DFT results

* interstitial F at the Mo(110)/4H-SiC(0001) interface, 1.22×10¹⁴ per cm²: DFT-r2SCAN (remark: another sort of site lies lower; the cell has a built-in field; a lone dopant may differ; an idealized interface; this method failed its lab check on Si and Ge) electron barrier height 1.54 eV, p-type Schottky barrier height 1.06 eV
* La(001) on ZrO2(001) (tetragonal zirconia structure): r2SCAN+rVV10 with HSE06 band edges E_c − E_F at the interface 0.72 eV
* monolayer SnS2 on Sn(101): r2SCAN+rVV10 with HSE06 band edges (remark: this method failed a lab check: a barrier's change between two contacts, against spectra) E_c − E_F at the interface 0.199 eV, E_F − E_v at the interface 2.265 eV
* Fe(110) in contact with corundum-type Al2O3(01−12): r2SCAN+rVV10 with HSE06 band edges E_c − E_F at the interface 3.89 eV
* PtTe2/GaN(0001) Schottky contact: r2SCAN with HSE06 band edges (remark: this method failed its lab check) E_c − E_F at the interface 0.36 eV, E_F − E_v at the interface 2.80 eV
* Ba on Ge(110): r2SCAN with HSE06 band edges E_c − E_F at the interface 0.60 eV, E_F − E_v at the interface 0.06 eV
* tetragonal Hf3Si2(110)/cubic GaSb(110) interface: r2SCAN+rVV10 with HSE06 band edges (remark: this method failed a lab check: a barrier's change between two metals on one substrate) E_c − E_F at the interface 0.72 eV, E_F − E_v at the interface -0.11 eV
* α-FeSi2 on Si(001), with segregated O: r2SCAN with HSE06 band edges (remark: this method failed its lab check) E_c − E_F at the interface 0.73 eV, E_F − E_v at the interface 0.39 eV